Computed values

formula & symmetry & method & result & expt. \\
\hline
orthorhombic francium bismuth antimonide (Fr$_{9}$BiSb$_{2}$) & Immm & HSE06 & D$_{calc}$ 6.309 g/cm^3; mean nearest-neighbor separation 4.094 angstrom; lattice constant a 6.730 angstrom; b-axis lattice constant 9.526 angstrom; cell parameter along the c axis 20.20 angstrom; average distance from Bi to its 8 nearest neighbors 4.175 angstrom & - \\
monoclinic Mg$_{2}$Cu$_{2}$HfSiO$_{8}$ & C2/m & r2SCAN & D$_{calc}$ 5.719 g/cm^3; mean nearest-neighbor separation 1.881 angstrom; lattice constant a 10.22 angstrom; b-axis lattice constant 5.897 angstrom; cell parameter along the c axis 5.858 angstrom; angle β between the conventional lattice vectors a and c 123.0 deg & - \\
orthorhombic yttrium nickel palladium arsenide (Y$_{4}$Ni$_{3}$PdAs$_{4}$) & Pmm2 & PBEsol & D$_{calc}$ 7.148 g/cm^3; mean nearest-neighbor separation 2.546 angstrom; lattice constant a 4.063 angstrom; b-axis lattice constant 7.579 angstrom; cell parameter along the c axis 7.075 angstrom; average distance from Pd to its 12 nearest neighbors 3.096 angstrom & - \\
Gd3Pd3Cd2Sn & Amm2 & PBEsol & D$_{calc}$ 9.798 g/cm^3; mean nearest-neighbor separation 2.838 angstrom; lattice constant a 3.890 angstrom; b-axis lattice constant 13.14 angstrom; cell parameter along the c axis 7.521 angstrom; average distance from Sn to its 4 nearest neighbors 2.759 angstrom & - \\
monoclinic intermetallic Mo$_{2}$Mn$_{2}$VCo & C2/m & r2SCAN & D$_{calc}$ 9.143 g/cm^3; mean nearest-neighbor separation 2.459 angstrom; lattice constant a 8.003 angstrom; b-axis lattice constant 4.682 angstrom; cell parameter along the c axis 4.738 angstrom; angle β between the conventional lattice vectors a and c 122.6 deg & - \\
orthorhombic Er$_{4}$Co$_{4}$BC$_{3}$ & Fmmm & PBEsol & D$_{calc}$ 9.024 g/cm^3; mean nearest-neighbor separation 2.016 angstrom; lattice constant a 7.169 angstrom; b-axis lattice constant 7.311 angstrom; cell parameter along the c axis 13.36 angstrom; average distance from C to its 2 nearest neighbors 1.794 angstrom & - \\
monoclinic barium zinc nickel oxide (Ba$_{3}$ZnNi$_{2}$O$_{6}$) & C2 & HSE06 & D$_{calc}$ 5.731 g/cm^3; mean nearest-neighbor separation 2.105 angstrom; lattice constant a 10.03 angstrom; b-axis lattice constant 5.897 angstrom; cell parameter along the c axis 6.768 angstrom; angle β between the conventional lattice vectors a and c 90.81 deg & - \\
rhombohedral niobium tungsten boride (NbW$_{2}$B$_{6}$) & R$\bar{3}$m & r2SCAN & D$_{calc}$ 10.84 g/cm^3; mean nearest-neighbor separation 1.948 angstrom; lattice constant a 5.302 angstrom; cell parameter along the c axis 9.923 angstrom; average distance from Nb to its 12 nearest neighbors 2.430 angstrom; average distance from W to its 12 nearest neighbors 2.419 angstrom & - \\
monoclinic scandium indium gallium oxide (Sc$_{3}$InGa$_{4}$O$_{12}$) & C2/m & HSE06 & D$_{calc}$ 5.383 g/cm^3; mean nearest-neighbor separation 1.971 angstrom; lattice constant a 24.34 angstrom; b-axis lattice constant 3.291 angstrom; cell parameter along the c axis 5.708 angstrom; angle β between the conventional lattice vectors a and c 103.5 deg & - \\
L12 PtAu3 & Pm-3m & r2SCAN & D$_{calc}$ 19.26 g/cm^3; mean nearest-neighbor separation 2.883 angstrom; lattice constant a 4.077 angstrom; average distance from Pt to its 12 nearest neighbors 2.883 angstrom; average distance from Au to its 12 nearest neighbors 2.883 angstrom & - \\
Mn3Co2IrSi6 & C2/m & r2SCAN & D$_{calc}$ 8.181 g/cm^3; mean nearest-neighbor separation 2.376 angstrom; lattice constant a 7.971 angstrom; b-axis lattice constant 5.547 angstrom; cell parameter along the c axis 6.193 angstrom; angle β between the conventional lattice vectors a and c 107.4 deg & - \\
Ag4In4TeSe7 & P1 & r2SCAN & D$_{calc}$ 5.631 g/cm^3; mean nearest-neighbor separation 2.603 angstrom; lattice constant a 7.091 angstrom; b-axis lattice constant 7.436 angstrom; cell parameter along the c axis 8.788 angstrom; average distance from Te to its 4 nearest neighbors 2.732 angstrom & - \\
orthorhombic intermetallic LiZn$_{7}$Ag$_{6}$ & Amm2 & r2SCAN & D$_{calc}$ 8.658 g/cm^3; mean nearest-neighbor separation 2.683 angstrom; lattice constant a 4.420 angstrom; b-axis lattice constant 4.419 angstrom; cell parameter along the c axis 21.84 angstrom; average distance from Li to its 14 nearest neighbors 2.851 angstrom & - \\
orthorhombic intermetallic La$_{3}$Pd$_{2}$Pt$_{2}$Ga$_{4}$ & Immm & PBEsol & D$_{calc}$ 9.483 g/cm^3; mean nearest-neighbor separation 2.693 angstrom; lattice constant a 3.995 angstrom; b-axis lattice constant 4.415 angstrom; cell parameter along the c axis 25.78 angstrom; average distance from Pd to its 3 nearest neighbors 2.510 angstrom & - \\
rhombohedral ordered Sc$_{2}$SiTe$_{0.75}$Se$_{0.25}$ & R$\bar{3}$m & r2SCAN & D$_{calc}$ 4.294 g/cm^3; mean nearest-neighbor separation 2.767 angstrom; lattice constant a 7.923 angstrom; cell parameter along the c axis 19.92 angstrom; average distance from Te to its 6 nearest neighbors 2.958 angstrom; average distance from Se to its 6 nearest neighbors 2.902 angstrom & - \\
cubic NaBaSrO$_{6}$At & F$\bar{4}$3m & PBEsol & D$_{calc}$ 6.267 g/cm^3; mean nearest-neighbor separation 2.198 angstrom; lattice constant a 8.373 angstrom; average distance from Ba to its 12 nearest neighbors 2.963 angstrom; average distance from Sr to its 12 nearest neighbors 2.963 angstrom & - \\
monoclinic calcium scandium indium oxide (Ca$_{2}$Sc$_{3}$InO$_{8}$) & Cm & HSE06 & D$_{calc}$ 4.516 g/cm^3; mean nearest-neighbor separation 2.121 angstrom; lattice constant a 10.33 angstrom; b-axis lattice constant 3.130 angstrom; cell parameter along the c axis 10.41 angstrom; angle β between the conventional lattice vectors a and c 90.21 deg & - \\
orthorhombic intermetallic BaZn$_{2}$Ga$_{5}$ & Immm & r2SCAN & D$_{calc}$ 6.332 g/cm^3; mean nearest-neighbor separation 2.636 angstrom; lattice constant a 4.493 angstrom; b-axis lattice constant 7.090 angstrom; cell parameter along the c axis 10.15 angstrom; average distance from Ga to its 2 nearest neighbors 2.554 angstrom & - \\
monoclinic Sc$_{4}$Rh$_{8}$Zn$_{2}$InGe & C2/m & r2SCAN & D$_{calc}$ 9.047 g/cm^3; mean nearest-neighbor separation 2.655 angstrom; lattice constant a 14.62 angstrom; b-axis lattice constant 4.405 angstrom; cell parameter along the c axis 7.643 angstrom; angle β between the conventional lattice vectors a and c 99.88 deg & - \\
tetragonal intermetallic PtAl$_{2}$In$_{2}$Ga & P$\bar{4}$m2 & r2SCAN & D$_{calc}$ 7.445 g/cm^3; mean nearest-neighbor separation 2.640 angstrom; average distance from Al to its 10 nearest neighbors 2.966 angstrom; average distance from In to its 10 nearest neighbors 2.964 angstrom & - \\
trigonal ordered Zr$_{0.25}$Ti$_{0.75}$Pd$_{3}$ & P$\bar{3}$m1 & r2SCAN & D$_{calc}$ 10.40 g/cm^3; mean nearest-neighbor separation 2.756 angstrom; lattice constant a 5.540 angstrom; cell parameter along the c axis 9.078 angstrom; average distance from Ti to its 12 nearest neighbors 2.770 angstrom; average distance from Zr to its 12 nearest neighbors 2.789 angstrom & - \\
monoclinic ordered Zr$_{0.5}$Ti$_{1.5}$Ni$_{2}$InSb & C2 & HSE06 & D$_{calc}$ 7.469 g/cm^3; mean nearest-neighbor separation 2.546 angstrom; lattice constant a 8.392 angstrom; b-axis lattice constant 11.89 angstrom; cell parameter along the c axis 5.940 angstrom; angle β between the conventional lattice vectors a and c 135.0 deg & - \\
tetragonal intermetallic Ti$_{2}$NbWCo$_{2}$ & I4/mmm & r2SCAN & D$_{calc}$ 9.457 g/cm^3; mean nearest-neighbor separation 2.632 angstrom; lattice constant a 4.371 angstrom; cell parameter along the c axis 18.03 angstrom; average distance from Ti to its 8 nearest neighbors 2.636 angstrom; average distance from Nb to its 8 nearest neighbors 2.688 angstrom & - \\
orthorhombic CaSiO$_{3}$ & Cmcm & HSE06 & D$_{calc}$ 4.139 g/cm^3; mean nearest-neighbor separation 1.913 angstrom; lattice constant a 2.779 angstrom; b-axis lattice constant 9.816 angstrom; cell parameter along the c axis 6.833 angstrom; average distance from Si to its 6 nearest neighbors 1.819 angstrom & CaSiO3 (wollastonite, P-1): density 2.883 g/cm³ \\